Compound	Symmetry	Method	Result
LaPtCu4	P-6m2	r²SCAN	3d-projected electron count per Cu site in the occupied bands 9.7; band center ε_3d − E$_{F}$ of occupied Cu states -3.10 eV
Cu$_{3}$Au$_{3}$Al$_{2}$	Pmmm	r²SCAN	3d-projected electron count per Cu site in the occupied bands 9.8; band center ε_3d − E$_{F}$ of occupied Cu states -3.04 eV; 5d-projected electron count per Au site in the occupied bands 9.7; band center ε_5d − E$_{F}$ of occupied Au states -5.60 eV; 3p-projected electron count per Al site in the occupied bands 2.6; band center ε_3p − E$_{F}$ of occupied Al states -4.44 eV
NbV$_{2}$B$_{4}$	Immm	r²SCAN	4d-projected electron count per Nb site in the occupied bands 4.1; band center ε_4d − E$_{F}$ of occupied Nb states -4.52 eV; 3d-projected electron count per V site in the occupied bands 3.9; band center ε_3d − E$_{F}$ of occupied V states -2.64 eV; 2p-projected electron count per B site in the occupied bands 2.5; band center ε_2p − E$_{F}$ of occupied B states -5.24 eV
LaNiAuGe$_{2}$	P4/nmm	r²SCAN	5d-projected electron count per Au site in the occupied bands 9.6; band center ε_5d − E$_{F}$ of occupied Au states -4.95 eV; 4s-projected electron count per Ge site in the occupied bands 1.4; band center ε_4s − E$_{F}$ of occupied Ge states -8.82 eV; 4p-projected electron count per Ge site in the occupied bands 2.9; band center ε_4p − E$_{F}$ of occupied Ge states -3.18 eV
Mg$_{2}$TiPt$_{3}$	P4/mmm	r²SCAN	3d-projected electron count per Ti site in the occupied bands 2.8; band center ε_3d − E$_{F}$ of occupied Ti states -2.47 eV; 5d-projected electron count per Pt site in the occupied bands 9.2; band center ε_5d − E$_{F}$ of occupied Pt states -3.74 eV
LaAsO$_{4}$	I4$_{1}$/amd	r²SCAN	4p-projected electron count per As site in the occupied bands 1.2; centre of gravity of the occupied As 4p states with respect to the top of the valence band -4.11 eV; 2p-projected electron count per O site in the occupied bands 4.9; centre of gravity of the occupied O 2p states with respect to the top of the valence band -1.75 eV
HgPuV2O8	C2/m	r2SCAN+U	3d-projected electron count per V site in the occupied bands 2.9; centre of gravity of the occupied V 3d states with respect to the top of the valence band -3.59 eV; 2p-projected electron count per O site in the occupied bands 4.8; centre of gravity of the occupied O 2p states with respect to the top of the valence band -2.63 eV
Ti$_{4}$RhN$_{2}$	Cmcm	r²SCAN	3d-projected electron count per Ti site in the occupied bands 2.7; band center ε_3d − E$_{F}$ of occupied Ti states -2.55 eV; 4d-projected electron count per Rh site in the occupied bands 8.2; band center ε_4d − E$_{F}$ of occupied Rh states -3.38 eV; 2p-projected electron count per N site in the occupied bands 4.2; band center ε_2p − E$_{F}$ of occupied N states -5.22 eV
K$_{2}$Fe$_{2}$O(C$_{2}$O$_{4}$)$_{2}$Cl$_{2}$·4H$_{2}$O	Fdd2	r2SCAN+U+rVV10	2p-projected electron count per C site in the occupied bands 1.9; centre of gravity of the occupied C 2p states with respect to the top of the valence band -6.72 eV; 2p-projected electron count per O site in the occupied bands 4.8; centre of gravity of the occupied O 2p states with respect to the top of the valence band -3.44 eV; 3p-projected electron count per Cl site in the occupied bands 5.6; centre of gravity of the occupied Cl 3p states with respect to the top of the valence band -1.61 eV
Ra$_{2}$FePaO$_{6}$	Fm$\bar{3}$m	r2SCAN+U	3d-projected electron count per Fe site in the occupied bands 5.6; centre of gravity of the occupied Fe 3d states with respect to the top of the valence band -5.70 eV; 6d-projected electron count per Pa site in the occupied bands 1.8; centre of gravity of the occupied Pa 6d states with respect to the top of the valence band -3.19 eV; 5f-projected electron count per Pa site in the occupied bands 1.6; centre of gravity of the occupied Pa 5f states with respect to the top of the valence band -1.86 eV
Sc$_{2}$HfC$_{2}$	R$\bar{3}$m	r²SCAN	3d-projected electron count per Sc site in the occupied bands 1.7; band center ε_3d − E$_{F}$ of occupied Sc states -2.06 eV; 5d-projected electron count per Hf site in the occupied bands 2.7; 2p-projected electron count per C site in the occupied bands 3.4; band center ε_2p − E$_{F}$ of occupied C states -2.52 eV
C$_{30}$H$_{30}$N$_{6}$O$_{4}$	P$\bar{1}$	r2SCAN+rVV10	2p-projected electron count per N site in the occupied bands 3.5; centre of gravity of the occupied N 2p states with respect to the top of the valence band -4.83 eV